Na₄CrSbO₆ (C2)
functional: HSE06, on the structure from r2SCAN+U, of the electrons alone, at long wavelengths
double refraction: 0.184
RI: 1.805